Calculated properties

PBEsol ΔSCF on r²SCAN+rVV10 geometries run on am-Al₂O₃ with a surface F concentration of 7.2 at./nm², Xe atom (no bond to the surface) of reacted XeF2 (split into Xe (with no bond to the surface) and 2 × F (on Al)), coverage 0.90 per nm² (remark: its lab check passed, but had no case like this; one small patch, and a learned potential made the glass; the surface is metastable, as it has a lower form; other products may be lower) finished: core-level Xe 3d5/2 binding energy (from the vacuum level of the adsorbate-free surface, calibrated to one measured line) = 675.81 eV
r²SCAN ΔSCF on r²SCAN+rVV10 geometries run on Mo(110)-(2×1) with 0.5 ML of O in threefold hollow sites, Xe atom (no bond to the surface) of reacted XeF2 (split into Xe (with no bond to the surface) and 2 × F (on Mo)), coverage 0.89 per nm² (remark: its lab check passed, but had no case like this; other products may be lower) finished: core-level Xe 3d5/2 binding energy (from the Fermi level, calibrated to one measured line) = 669.84 eV
r²SCAN ΔSCF on r²SCAN+rVV10 geometries run on gaseous xenon difluoride (XeF2), Xe atom (bonded to 2 F), isolated molecule (remark: its lab check passed, but lacked some of these elements) finished: core-level Xe 3d5/2 binding energy (from the vacuum level, calibrated to one measured line) = 679.62 eV